HSE06+D3(BJ) predicts that ScSb2Se2S2Br (space group C2/m) (+2% uniaxial strain along [010], other dimensions held) has a calculated smallest valence-to-conduction band gap at the same k-point of 1.834 eV, an elastic strain energy of 3.317 meV atom⁻¹ and a uniaxial stress σ (positive in tension) of 2.224 GPa. PBEsol predicts that Mg2Ru2O8ClF (space group Cm) has an E_f of -1.38 eV per atom. HSE06 gives Cu2CdSnSTe3 (space group Cm) (at 1 GPa) a calculated smallest valence-to-conduction band gap at the same k-point of 0.823 eV. PET-OMat-S+D3(BJ) (machine-learned potential) predicts that HgZn7S6Te2 (space group P3m1) ((0001) biaxial strain, ε = +1%) has a direction-averaged lattice contribution to the thermal conductivity at room temperature of 3.050 W/(m·K), a phonon thermal conductivity κ_ph in the plane normal to c at room temperature of 3.817 W/(m·K), a lattice contribution to the c-axis thermal conductivity at room temperature of 1.514 W/(m·K) and an isotopically pure lattice thermal conductivity κ_pure at room temperature, averaged over x, y and z of 3.114 W/(m·K). r²SCAN predicts that MgTi2Zr (space group P4mm) has a volume per atom of 20.0 Å3/atom. r²SCAN predicts that Cs2KRbAu4Se4 (space group Imm2) has a unit-cell edge length a of 6.995 Å, a cell parameter along the b axis of 13.75 Å, a lattice parameter c of 8.616 Å, a calculated density of 5.988 g/cm3, a nearest-neighbor distance averaged over all atoms of 2.795 Å and a minimum first-shell distance around Se of 2.432 Å. HSE06 gives AuO (space group I41/a) a calculated smallest valence-to-conduction band gap at the same k-point of 1.479 eV. PBEsol predicts that NaGaO2 (space group I-42d) ((100) in-plane biaxial strain of -3%, no out-of-plane cell relaxation) has an elastic strain energy of 13.19 meV atom⁻¹ and a direction-averaged in-plane stress σ_ip (positive for tension) of -5.802 GPa.